amorphous InGaZnO4, H atom (neighbours Zn at 1.75 Å (which has 4 O), In at 1.85 Å (4 O); nearest O at 2.37 and 2.67 Å) at interstitial H (charge -1; as H on metal; nearest metals Zn at 1.8 Å, In at 1.8 Å, In at 2.6 Å, In at 3.2 Å and Ga at 3.3 Å)
functional: HSE06 on r2SCAN geometries
remark: such values missed their lab check, which had only other elements; a learned potential made the glass; usually not the lowest form at this charge; includes a lasting rearrangement of the glass
quadrupole coupling C_Q of ²H: 0.049 MHz
field-gradient asymmetry η: 0.66